r²SCAN gives VAlO3(100) surface (P2_1/m) (9.8-Å-thick slab) (remark: not the ground state) an electron affinity of 4.10 eV.

PBEsol predicts that S-site N (N_S) in Sc5Sb3S (P-31m) (substitution level 1/6) has a density of states within about 0.4 eV of the Fermi level of 0.706 states/eV per atom.

HSE06 predicts that MgSc2Co(110) surface (P4/mmm) (6.6-Å-thick slab) (remark: doubtful: it includes the strain energy of another functional's geometry) has a surface energy of 1.39 J/m2.

r2SCAN+rVV10 predicts that a neutral Mg monovacancy (V_Mg) (site 5 of 5) in Mg15Sb (P-6m2) (48 atoms per supercell) has a density of states within about 0.4 eV of the Fermi level of 0.374 states/eV per atom.

r2SCAN+D3(BJ) gives a neutral Se monovacancy (V_Se) (site 2 of 5) in ordered Hf0.6Ti0.4Se2 (P-3m1) (45 atoms per supercell) a calculated gap between filled and empty levels of 0.000 eV.

PBEsol gives Cu-site Pd (Pd_Cu) in stannite-type Cu2HgGeS4 (substitution level 1/8) (remark: doubtful) a net spin moment of the cell of 0.263 μB and a largest spin moment on one atom of 0.092 μB.

MACE-MPA-0+D3(BJ) (machine-learned potential) gives a neutral As monovacancy (V_As) in SrAsH (R3m) (36-atom supercell, referenced to the pure elements) a defect formation energy of 1.43 eV.

r²SCAN gives Fe2CoNi3(010) surface (Cmmm) (20.9-Å-thick slab) a density of states within about 0.2 eV of the Fermi level of 0.627 states/eV per atom, a spin polarisation near the Fermi level of -53.50 % and a largest spin moment on one atom of 3.257 μB.

r²SCAN predicts that a neutral Al self-interstitial (Al_i) in In5Al2P4Sb3 (Cm) (42-atom supercell, referenced to the pure elements) has a defect formation energy of 2.52 eV.

PBEsol predicts that the (001) surface plane of LaTiO3 (lanthanum titanium trioxide) (C2/m) (11.7-Å-thick slab) has an electron affinity of 2.52 eV.

HSE03 predicts that a (110) surface slab of Pd2AuZn (≈9 Å thick, Au → Mg substitution at the outermost Au sites) has a calculated band gap of 0.00 eV.

HSE06+D3(BJ) predicts that a sheet of Sr2FeO3Br (P4/nmm) (2 layers) has a largest spin moment on one atom of 4.156 μB.

WC predicts that ordered PbSe0.375S0.625 (P2/m) (remark: doubtful: the gap is so narrow that the bands may be inverted) has a hole mass (harmonic mean over directions) of 0.116 m_e.

HISS predicts that GdRu4Sn6(100) surface (I-42m) (10.2-Å-thick slab) has a calculated band gap of 0.00 eV.

r²SCAN gives Cs2RuF2I3Br (Fmm2) a volume of 38.3 Å³/atom.

rVV10 predicts that a 2D sheet of BiSBr (bismuth thiobromide) (P2_1/m) (3 ML) has a mean electron mass of 0.23 m_e.

PBEsol gives Zn substituting for Ag (next to 12 Ag) in PtAg4 (R-3m) (1 in 28) a density of states within about 0.4 eV of the Fermi level of 0.334 states/eV per atom.

HSE06 gives In6Al3GaP2As8 (C2) an energy of formation of -0.45 eV/atom.

r²SCAN gives Cd2HgTe3(100) surface (Pmn2_1) (9.2-Å-thick slab) a surface energy of 0.22 J/m2.

PBEsol+DMFT predicts that V4Fe5Ga (P4/mmm) has a largest lasting moment of a d shell in the paramagnet of 0.944 μB, a largest instantaneous moment of a d shell of 1.941 μB and a mass enhancement of the quasiparticles of 2.027.

PBEsol gives a neutral La monovacancy (V_La) in LaYO3 (lanthanum yttriate) (P-6m2) (45 atoms per supercell) (remark: doubtful: the moment doesn't fit the electron count, so bands are partly filled on this k-mesh) a net spin moment of the cell of 1.447 μB and a largest spin moment on one atom of 0.108 μB.

HSE06 predicts that neutral Ni on the Au site (Ni_Au) in Ni2AuSn2 (P3m1) (30-atom supercell, referenced to the pure elements) (remark: doubtful: it includes the strain energy of another functional's geometry) has a defect formation energy of 0.15 eV.

MS1 predicts that a neutral Ge monovacancy (V_Ge) (next to 1 Ge and 3 Si) in GeSi2 (Amm2) (36 atoms per supercell) has a calculated gap between filled and empty levels of 0.000 eV.

LDA+U gives the (11-20) surface of BaMnPtO6 (P312) (5.1 Å film) a largest spin moment on one atom of 1.968 μB.